formula; space group; case; functional; result
Al8SbAs7; F-43m; interstitial Cl, an ordered alloy; r2SCAN; "Bader charge of the Cl atom in charge state +1 -0.74 e; Bader charge of the Cl atom in charge state -1 -1.04 e"
BiSbTe₃; P2/m; Cl_Te, ordered alloy, 1e, local environment 2Sb+4Bi, average bond 3.23 Å; r2SCAN+rVV10; Bader charge of the Cl atom in charge state +1 -0.71 e